Calculated properties

With HISS, we obtain for As on the Ga site near the interface of Al2O3 on As-terminated GaAs(001) (depth 8.1 Å in GaAs from interface 2, the lower (001) GaAs face, As-terminated, in contact with Al2O3, bonded to 4 As) (remark: one site in one model; the same calculation in HSE06 missed its lab check) an ε(+2/+1) − E_VBM, GaAs of 0.52 eV and an ε(+1/0) − E_VBM, GaAs of 0.90 eV.